Relaxed structures from a DFT study of interstitial O near the interface of amorphous HfO2 on amorphous InGaZnO4

They can include metastable forms and reference structures, such as a clean host or a free molecule. Learned potentials proposed many of the starting structures, and made any amorphous part.

A periodic cell (Ga40Hf80In40O321Zn40, charge -2), relaxed in HSE06:
521
Lattice="11 11 0 -11 11 0 0 0 26.3517" pbc="T T T"
O -4.897 8.246 0.075
O 6.07 8.502 0.127
O 7.892 12.063 0.051
In -9.232 9.331 0.185
In 1.677 9.411 0.208
O 4.162 6.131 0.449
O -5.671 10.893 0.38
O -5.743 14.882 0.446
O 4.375 16.671 0.41
O 5.187 11.159 0.483
Ga 0.902 4.339 0.727
O -7.55 8.25 0.667
O 3.422 8.521 0.688
Ga 0.85 15.341 0.72
Zn -5.744 12.961 0.82
In -1.587 13.099 0.76
In -1.457 2.166 0.876
O -0.556 5.646 0.942
O -0.605 16.626 0.925
Zn 5.245 13.072 1.015
O 0.208 8.014 1.119
O 0.239 18.97 1.089
O 7.713 9.816 1.526
Zn 7.004 7.567 1.6
O -3.378 9.686 1.59
O -3.793 5.43 1.712
Zn -3.989 7.509 1.664
O -3.749 16.538 1.652
In -6.171 9.541 1.829
In 4.829 9.656 1.837
O -10.231 10.286 1.829
In -1.285 9.614 1.858
O 0.769 10.346 1.861
In -9.089 12.023 1.883
In 1.91 12.079 1.93
O 1.864 16.398 1.948
In -1.252 20.534 1.858
O 0.814 2.841 1.986
O 1.852 5.368 2.018
O 0.863 13.909 2.032
Zn -3.749 11.533 2.05
Zn 7.293 11.62 2.064
O -7.317 13.088 2.19
O 3.682 13.183 2.231
In 3.647 17.59 2.159
Ga -1.98 5.509 2.262
In 3.582 6.727 2.328
O -4.37 13.357 2.34
Zn -5.085 15.217 2.292
Ga -1.996 16.538 2.281
Ga 0.614 6.761 2.432
O -2.171 7.433 2.35
O 6.646 13.455 2.358
Ga 0.662 17.771 2.448
O -2.177 18.504 2.356
O -1.724 11.815 2.526
O -1.717 3.679 2.634
O -1.764 14.674 2.639
O 9.263 11.929 2.675
Zn 2.999 3.757 2.843
O -5.652 7.729 2.786
O 5.372 7.83 2.788
O -7.787 10.418 2.827
O 3.205 10.492 2.901
Zn 2.906 14.804 2.889
Zn 6.177 15.231 2.886
O 1.921 7.847 3.146
O 1.991 18.817 3.132
O 4.522 4.924 3.415
O -5.155 10.812 3.41
O 5.88 10.897 3.407
O 4.5 15.897 3.472
Ga -9.37 9.606 3.569
Ga 1.592 9.654 3.572
O -0.512 16.938 3.645
O -0.511 5.923 3.676
Zn -6.748 11.93 3.702
Zn 4.249 11.975 3.743
In 0.165 3.858 3.781
Zn 8.183 13.48 3.82
Zn -3.028 13.634 3.75
In 0.089 14.848 3.797
O -0.683 9.334 3.926
O -0.645 20.315 3.932
O -9.761 11.593 4.096
O 1.201 11.649 4.111
O -3.327 5.983 4.547
In -1.868 7.617 4.517
In -1.842 18.626 4.537
O 2.061 3.976 4.568
In -0.836 11.437 4.561
In 10.213 11.392 4.587
O 1.981 15.043 4.599
O -3.258 16.99 4.57
In 5.862 7.149 4.689
In -5.206 7.155 4.745
Ga 6.857 10.379 4.846
O 3.716 6.862 4.889
Ga -4.158 10.355 4.853
O -3.722 8.621 4.992
O 7.307 8.652 4.988
O 3.696 17.832 4.987
O 6.823 14.249 5.059
O -0.75 2.65 5.184
O -2.819 11.622 5.235
O -0.761 13.64 5.215
O -4.147 14.181 5.231
O 8.203 11.647 5.256
O -8.935 9.422 5.442
O 2.051 9.45 5.429
O -7.239 12.655 5.419
O 3.747 12.737 5.435
In 3.684 4.848 5.493
In 3.631 15.826 5.549
Ga -3.722 4.806 5.899
Ga -3.719 15.807 5.898
Ga -7.989 8.021 6.149
Ga 3.015 8.032 6.08
In -8.968 11.601 6.084
In 2.004 11.635 6.086
Zn -5.574 13.13 6.122
Zn 5.459 13.159 6.074
O -5.352 5.587 6.321
O -5.008 11.059 6.349
O 5.985 11.088 6.327
O -5.342 16.64 6.27
O -1.077 7.511 6.466
O -0.048 10.761 6.486
O -1.068 18.511 6.489
O -0.031 21.748 6.502
O 4.739 8.488 6.717
Zn 0.396 8.81 6.728
O -6.248 8.47 6.753
Zn 0.401 19.8 6.767
Ga -0.345 3.045 6.933
Ga -0.359 14.05 6.955
Ga -3.256 11.973 7.068
Ga 7.754 11.971 7.087
O 1.834 7.418 7.329
O 0.09 4.76 7.418
O -2.654 4.894 7.408
O -2.682 15.908 7.438
O 1.828 18.434 7.41
O 3.34 4.521 7.526
Ga -6.12 10.14 7.492
Ga 4.868 10.155 7.462
O 0.065 15.763 7.452
O 1.011 1.917 7.602
Ga -1.218 6.088 7.572
O 1 12.922 7.617
O 3.291 15.508 7.575
Ga -1.244 17.092 7.598
Zn -5.447 6.951 7.728
Zn 5.545 6.98 7.704
O -7.863 10.707 7.716
O 3.131 10.731 7.699
O 6.489 13.234 7.721
O -1.79 2.17 7.762
O -4.541 13.187 7.779
O -1.81 13.168 7.769
Zn 1.778 5.606 8.035
O -2.556 10.598 8.09
O 8.456 10.601 8.096
Zn 1.744 16.609 8.09
In -0.613 11.374 8.421
In 10.399 11.385 8.433
O -3.825 7.287 8.705
O 7.168 7.303 8.689
O 0.598 9.52 8.825
O 0.587 20.531 8.849
In -3.188 3.452 8.928
In -3.203 14.441 8.935
O 5.735 10.411 9.036
O -5.267 10.387 9.075
Zn 2.03 2.257 9.163
Ga 4.213 4.535 9.233
O 4.508 6.44 9.244
Ga 2.371 10 9.243
Zn 2.036 13.259 9.166
O -0.758 6.659 9.323
In -3.445 9.194 9.274
In 7.544 9.205 9.273
Ga -8.633 9.992 9.261
Ga 4.206 15.532 9.255
O 4.506 17.43 9.268
O -0.767 17.665 9.344
Zn -5.488 12.385 9.469
Zn 5.51 12.387 9.455
O -7.073 13.693 9.552
O 3.941 13.685 9.559
O -7.384 8.896 10.022
O 3.62 8.903 10.006
O -4.899 15.483 9.988
O 6.11 15.48 9.997
O 2.397 5.393 10.084
Ga -0.104 8.316 10.051
O 2.391 16.395 10.117
Ga -0.115 19.322 10.07
O -8.854 11.465 10.284
O 2.155 11.462 10.282
O -3.819 12.962 10.332
O 7.184 12.956 10.296
O -0.9 11.889 10.387
O 10.096 11.9 10.395
In 6.316 6.598 10.535
Ga 3.149 7.129 10.527
Ga 3.145 18.13 10.546
O -1.988 3.956 10.61
In -4.681 6.597 10.553
O -1.724 9.003 10.595
O -2.001 14.953 10.625
O -1.738 20.015 10.603
Ga -1.385 5.686 10.776
Ga -1.392 16.681 10.791
O 1.345 2.757 10.941
O 1.357 13.75 10.947
O 1.382 7.888 11.064
O -4.517 8.771 11.098
O 6.469 8.775 11.085
Ga -6.087 9.84 11.096
Ga 4.9 9.836 11.104
O 1.374 18.891 11.078
O -5.983 11.67 11.303
O 5.029 11.663 11.301
In -2.647 11.684 11.393
In 8.342 11.682 11.384
Ga 1.694 4.416 11.611
O -2.833 6.425 11.608
Zn -10.356 11.598 11.56
Zn 0.648 11.6 11.554
In 3.38 12.843 11.574
In -7.629 12.852 11.569
Ga 1.693 15.405 11.635
O -2.844 17.43 11.608
Zn -4.217 14.357 11.715
Zn 6.783 14.359 11.699
O -0.005 5.219 11.893
O -6.467 6.731 11.872
O 4.532 6.726 11.854
O -0.012 16.209 11.906
O 3.462 3.921 12.161
O 3.472 14.912 12.165
In -1.124 3.25 12.476
In -2.422 8.443 12.534
In -1.131 14.248 12.489
In -2.427 19.445 12.538
O 0.289 9.95 12.575
O 0.276 20.944 12.574
O -6.762 9.422 12.782
O 4.23 9.414 12.788
Ga 4.45 5.226 12.884
O -3.056 13.171 12.923
O 7.94 13.177 12.9
Ga 4.45 16.223 12.887
Ga 1.041 8.319 12.951
O -2.887 10.504 13.024
O 8.087 10.507 13.018
Ga 1.033 19.315 12.96
O -4.831 15.53 13.144
O 6.172 15.531 13.14
O -0.232 1.557 13.181
O -0.228 12.556 13.181
O -0.623 7.484 13.349
O -8.373 12.02 13.314
O 2.633 12.017 13.317
O 1.997 6.698 13.445
O -0.629 18.478 13.355
Zn -5.479 8.27 13.501
Zn 5.523 8.275 13.509
O 1.992 17.692 13.455
O 1.133 3.911 13.582
O 1.14 14.909 13.59
Zn -3.251 5.797 13.709
Zn -3.261 16.796 13.715
O -3.777 7.634 13.823
O 7.222 7.635 13.827
O -1.617 4.615 13.984
Zn -0.727 10.722 13.964
Zn 10.275 10.725 13.965
O -1.621 15.615 13.993
Hf 0.218 5.73 14.13
Zn -7.743 10.32 14.137
Zn 3.257 10.321 14.147
Hf 0.214 16.724 14.137
Hf 1.417 2.121 14.459
Hf 1.419 13.112 14.466
Hf 7.427 11.979 14.637
O 4.25 5.525 14.709
O 1.84 8.857 14.736
Hf -3.567 11.981 14.652
O 4.248 16.521 14.712
O 1.833 19.852 14.737
O -5.343 13.274 15.079
O 5.658 13.266 15.069
Hf 2.975 7.144 15.264
O -6.303 8.207 15.323
O 4.706 8.207 15.33
Hf 2.971 18.137 15.272
O -2.025 10.903 15.41
O 8.971 10.909 15.398
Hf -5.347 15.248 15.416
Hf 5.662 15.243 15.396
O -10.341 11.322 15.521
O 0.667 11.318 15.525
O -3.662 5.196 15.653
O -4.922 10.832 15.703
O 6.09 10.835 15.715
O -2.561 13.362 15.748
O 8.433 13.368 15.729
O -3.665 16.19 15.659
O 1.634 5.67 15.82
O -8.134 13.63 15.826
O 2.872 13.626 15.826
O 1.632 16.66 15.832
O 0.09 2.803 15.921
O -0.806 6.02 15.906
O 0.093 13.798 15.924
O -0.808 17.019 15.916
O -7.665 10.737 16.042
O 3.352 10.742 16.051
Hf -1.823 4.285 16.198
Hf -1.827 15.279 16.204
Hf -6.503 12.272 16.505
Hf 4.516 12.272 16.515
Hf -0.994 1.178 16.593
Hf -0.985 12.165 16.611
Hf -9.701 9.733 16.715
Hf 1.304 9.728 16.72
Hf -5.185 9.048 16.777
Hf 5.827 9.046 16.785
O -3.505 8.069 16.925
O 7.52 8.106 16.925
O 2.4 7.858 17.126
O -0.199 8.259 17.122
O 2.386 18.856 17.133
O -0.206 19.268 17.143
O -5.628 15.294 17.349
O 5.376 15.287 17.324
Hf 1.741 3.353 17.467
Hf 0.595 6.412 17.456
Hf 1.752 14.362 17.458
Hf 0.58 17.412 17.46
O -0.137 4.345 17.641
O -0.14 15.33 17.655
O -0.538 10.59 17.836
O 10.45 10.612 17.834
O -5.925 7.418 17.914
O 5.099 7.402 17.924
O -2.709 4.657 17.955
O -5.194 12.458 18.007
O 5.831 12.469 18.027
O -2.706 15.623 17.963
Hf -1.965 8.767 18.125
Hf -1.969 19.774 18.149
Hf -4.267 6.13 18.165
O -7.556 13.299 18.24
O 3.462 13.297 18.24
Hf -4.279 17.093 18.206
O -1.669 2.025 18.305
O -8.757 10.253 18.342
O 2.255 10.253 18.345
O -1.676 12.962 18.327
O 2.086 5.139 18.539
O -5.927 9.922 18.511
O 5.104 9.917 18.526
O 2.083 16.152 18.544
O 1.017 1.943 18.599
O -3.057 10.409 18.555
O 7.957 10.431 18.587
O 1.032 12.955 18.586
Hf -7.48 8.499 19.032
Hf 3.536 8.488 19.037
Hf 5.2 14.216 19.137
O -2.897 7.212 19.192
Hf -5.823 14.198 19.161
O -2.898 18.192 19.198
Hf -1.193 3.851 19.322
O -0.436 6.12 19.315
Hf -1.193 14.769 19.317
O -0.428 17.119 19.323
Hf 9.633 11.471 19.644
O -5.179 5.297 19.689
O 1.67 7.744 19.663
Hf -4.729 11.258 19.723
Hf -1.383 11.384 19.682
Hf -8.465 11.846 19.671
Hf 2.539 11.844 19.659
O -5.144 16.251 19.743
O 1.64 18.763 19.677
Hf 6.294 11.255 19.755
O -1.019 8.919 19.958
O -1.041 19.905 19.987
O -4.151 13.488 20.058
O 6.826 13.506 20.141
O -6.475 12.282 20.323
O 4.54 12.289 20.348
Hf 1.37 5.779 20.381
Hf 1.362 16.76 20.377
O -2.378 4.839 20.566
O -8.077 9.924 20.62
O 3.004 9.933 20.605
O -10.535 11.183 20.602
O 0.513 11.185 20.579
O -2.362 15.781 20.558
O 0.429 4.024 20.683
O -6.781 7.582 20.672
O 4.247 7.565 20.666
O 0.415 15.009 20.701
O -1.349 2.257 20.774
O -1.317 13.166 20.762
O 4.15 14.845 20.765
Hf -1.765 6.789 20.927
O 8.098 11.192 20.941
O -6.81 14.83 20.854
Hf -1.759 17.708 20.928
O -2.951 11.083 20.952
Hf 0.761 20.126 21.029
Hf 0.79 9.145 21.064
O -8.748 13.005 21.344
O -5.155 9.921 21.378
O 5.979 9.94 21.431
O 2.258 13.009 21.35
Hf 4.671 16.712 21.585
Hf -3.478 3.54 21.713
Hf 4.633 5.724 21.678
O 0.178 6.989 21.726
Hf -3.568 14.56 21.675
O 0.157 18.009 21.742
Hf 0.366 2.251 21.861
O -3.151 7.905 21.858
Hf 0.369 13.216 21.864
O -3.137 18.838 21.853
O 2.532 5.871 22.006
O 2.53 16.925 21.984
O -4.483 5.207 22.253
Hf -6.92 9.225 22.302
Hf 4.176 9.247 22.264
Hf 4.11 13.343 22.296
O -4.514 16.213 22.343
Hf 7.889 9.781 22.394
Hf -6.912 13.348 22.373
O -0.622 9.48 22.545
Hf -3.467 9.847 22.502
O 2.136 8.646 22.574
O 2.03 19.677 22.602
O -0.945 20.527 22.567
O -4.828 13.262 22.661
O -6.957 11.209 22.823
O 4.035 11.265 22.837
O 6.142 13.425 22.849
O -2.02 5.718 22.877
O -2.047 16.725 22.876
O 5.09 7.431 23.086
O -5.852 7.452 23.106
O -2.381 13.981 23.172
O 4.154 15.3 23.181
O -2.355 2.963 23.287
O 0.497 0.831 23.423
O 4.211 4.238 23.353
O 0.661 11.824 23.44
O 0.347 3.406 23.508
Hf 1.516 6.968 23.452
O 0.32 14.379 23.515
Hf 1.502 17.941 23.455
Hf -3.715 6.7 23.562
Hf -3.782 17.749 23.575
O -2.346 11.19 23.785
O 8.509 11.099 24.02
O 7.263 8.769 24.124
O -8.001 12.984 24.128
O -3.402 8.607 24.21
O -4.696 10.788 24.191
Hf -0.582 10.403 24.283
O 3.241 13.162 24.269
Hf -1.385 15.393 24.316
Hf -1.332 4.444 24.38
Hf 10.383 10.405 24.367
Hf -3.724 12.764 24.403
O -7.074 9.246 24.519
O 3.93 9.354 24.489
O 0.101 6.028 24.627
O 6.122 11.314 24.57
Hf 7.255 13.037 24.596
O 0.079 16.991 24.598
O 2.978 6.406 24.652
O 2.955 17.321 24.669
O -5.108 5.808 24.848
Hf -6.791 11.322 24.834
O 0.635 8.612 24.894
Hf 4.125 11.311 24.874
O 0.615 19.6 24.88
Hf 1.173 2.072 24.964
O 5.861 5.953 24.963
Hf 1.171 13.081 25.004
O -5.609 12.985 25.14
Hf 3.991 15.339 25.15
Hf 4.008 4.576 25.348
O -2.471 6.227 25.321
Hf -6.428 7.413 25.291
O -2.51 17.249 25.283
Hf 4.555 7.574 25.378
O -2.86 14.427 25.555
O -2.769 3.579 25.661
O 5.543 14.024 25.683
Hf -3.729 9.862 25.828
Hf 7.307 10.057 25.786
O -0.196 0.785 25.923
O -0.268 3.375 25.947
Hf -0.839 7.292 25.879
O -0.214 11.813 25.875
Hf -0.841 18.246 25.865
O -1.697 20.208 25.882
O 2.267 3.725 25.974
O -1.645 9.285 25.957
O -0.32 14.356 25.951
O 2.216 14.715 25.97
O -8.55 11.364 26.123
O 2.374 11.475 26.123
Zn -4.083 4.919 26.23
Zn -4.034 15.86 26.184
O -3.154 11.881 26.285
